CoSn2 [I4/mcm], Ni substituting for Co, 1 in 8 | SevenNet-0 (machine-learned potential) | substitution energy -0.20 eV